Simulation summary

compound; space group; system; theory; calculated band gap [eV]
intermetallic Nb2Co3Cu; No. 40; (010) surface, 4.1 Å thin film; PBEsol+DMFT; 0.0
Mg3La4Sc; P4/mmm; (110) surface, 13.7 Å film; HSE06; 0.0
CaSc4Ga5; P4/mmm; (110) surface, 4.8 Å film; r²SCAN-L; 0.0
Sc5GeTe4; No. 87; -; HSE12s+SOC; 0.0
InNiSb (indium nickel antimonide); No. 216; (110) surface, 8.7 Å thin film; SG4; 0.0
Co4Ni; Immm; -; r2SCAN; 0.0
Re3CdGe2 (rhenium cadmium germanide); No. 191; -; HISS; 0.0
intermetallic NbRh5; -; (100) slab, approximately 8 Å thick, with Mo on the outermost Nb sites; HSE06; 0.0
intermetallic TiTaPtAl3; No. 38; (110) surface, 8.2 Å thin film; PBEsol; 0.0
intermetallic TiTa; No. 129; (100) surface, 11.4 Å thin film; HSE06; 0.0
Hf2Co6B (hafnium cobalt boride); No. 225; (111) surface, 17.2 Å thin film; PBEsol+DMFT; 0.0
L12 MnPd3; No. 221; -; LDA; 0.0
Cs2PbF2Cl2; No. 139; -; MS-B86bl; 3.6
Rb2NaRhCl6 (rubidium sodium rhodium chloride); No. 164; -; PBEsol; 1.7
YNi2Al2; I4/mmm; (100) surface, 4.0 Å film; PBEsol; 0.0
Nb2GaC (niobium gallium carbide); No. 166; (11-20) surface, 4.7 Å thin film; r2SCAN; 0.0